DFT results

According to r²SCAN on HSE06 geometries, Be_{Al} in alpha-Al₂O₃ [No. 167] (charge +2, spin 3/2, about C3 symmetry, nucleus: O with 3 Al at 1.89 to 2.00 Å, with the most spin, mean of 3 alike) has a nuclear quadrupole coupling constant of ¹⁷O of -10.4 MHz and a net spin within the atom's Voronoi cell of 0.700 electrons.
At the r²SCAN on HSE06 geometries level, the (N_{O} + N_{O}) complex in tetragonal HfSiO₄ [No. 141] (charge -1, spin 1/2, about C1 symmetry, nucleus: O with 1 Si at 1.63 Å and 2 Hf at 2.12 to 2.25 Å, 2.81 Å from the atom with the most spin) (remark: this charge is never the stable one; the sign means little, as η is near 1) shows a nuclear quadrupole coupling constant of ¹⁷O of -2.51 MHz.
According to DD-PBE0 on HSE06 geometries, the (C_{O} + Y_{Hf}) complex in baddeleyite-type HfO₂ (charge 0, spin 1/2, on the O site with 3 Hf at a mean 2.08 Å, about C1 symmetry, nucleus: O with 3 Hf at 2.04 to 2.13 Å, 2.71 Å from the atom with the most spin) (remark: the sign means little, as η is near 1) has a nuclear quadrupole coupling constant of ¹⁷O of -0.75 MHz.
According to r²SCAN on HSE06 geometries, the (Hf_{Zr} + Oᵢ) complex in monoclinic ZrO₂ (charge +1, spin 1/2, about C1 symmetry, nucleus: O with 3 Zr at 2.07 to 2.15 Å and 1 O at 2.23 Å, 2.23 Å from the atom with the most spin) (remark: this charge is never the stable one) has a nuclear quadrupole coupling constant of ¹⁷O of -2.17 MHz and a net spin within the atom's Voronoi cell of 0.192 electrons.
At the r²SCAN on HSE06 geometries level, Hg_{Mg} in rocksalt MgO (charge +2, spin 1, about Oh symmetry, nucleus: O with 5 Mg at 2.13 to 2.16 Å and 1 Hg at 2.15 Å, 2.15 Å from the atom with the most spin, mean of 6 alike) shows a nuclear quadrupole coupling constant of ¹⁷O of -6.78 MHz and a net spin within the atom's Voronoi cell of 0.228 electrons.
According to r²SCAN on HSE06 geometries, the (Li_{Ga} + S_{O}) complex in beta-Ga₂O₃ [No. 12] (charge +1, spin 1/2, on the Ga site with 4 O at a mean 1.84 Å and the O site with 3 Ga at a mean 1.91 Å, about C1 symmetry, nucleus: O with 3 Ga at 1.84 to 1.97 Å, 2.78 Å from the atom with the most spin) (remark: this charge is never the stable one) has a nuclear quadrupole coupling constant of ¹⁷O of 3.92 MHz and a net spin within the atom's Voronoi cell of 0.089 electrons.
According to r²SCAN on HSE06 geometries, Ru_{Ti} in rutile TiO₂ [No. 136] (charge +2, spin 1, about C2 symmetry, nucleus: O with 2 Ti at 1.93 Å and 1 Ru at 2.07 Å, 2.07 Å from the atom with the most spin) has a nuclear quadrupole coupling constant of ¹⁷O of -3.40 MHz and a net spin within the atom's Voronoi cell of 0.018 electrons.
At the r²SCAN on HSE06 geometries level, the (C_{O} + Ti_{Hf}) complex in HfZrO₄ [No. 7] (polar orthorhombic phase, Hf and Zr in alternate (001) planes, charge +1, spin 1/2, on the O site with 2 Hf and 1 Zr at a mean 2.11 Å, about C1 symmetry, nucleus: O with 1 C at 1.38 Å, 1 Ti at 1.98 Å and 1 Zr at 2.27 Å, 1.38 Å from the atom with the most spin) (remark: this charge is never the stable one) shows a nuclear quadrupole coupling constant of ¹⁷O of -5.86 MHz and a net spin within the atom's Voronoi cell of 0.150 electrons.
At the r²SCAN on HSE06 geometries level, the (Hf_{Si} + S_{O}) complex in alpha-quartz SiO₂ [No. 154] (charge +3, spin 1/2, about C1 symmetry, nucleus: O with 1 S at 1.58 Å and 1 Si at 1.74 Å, 1.58 Å from the atom with the most spin) shows a nuclear quadrupole coupling constant of ¹⁷O of -9.61 MHz and a net spin within the atom's Voronoi cell of 0.175 electrons.
At the hybrid DFT (HSE06) level, the (N_{O} + Y_{Zr}) complex in zircon (ZrSiO₄) (charge 0, spin 1, about Cs symmetry, nucleus: O with 1 Si at 1.60 Å and 2 Zr at 2.14 to 2.28 Å, 2.7 Å from the atom with the most spin, mean of 2 alike) (remark: the sign means little, as η is near 1) shows a nuclear quadrupole coupling constant of ¹⁷O of -2.46 MHz and a η of 0.94.